Calculated properties

Formula	Space group	Theory	Result	experiment
Mg2Al2O5	Ima2	HSE06	calculated smallest valence-to-conduction band gap at the same k-point 5.029 eV; reciprocal of the direction-averaged inverse hole effective mass 1.281 m0	-
chalcopyrite CuGaSe2	-	PBE0	calculated smallest valence-to-conduction band gap at the same k-point 2.019 eV	band gap = 1.73 eV (chalcopyrite, low temperature)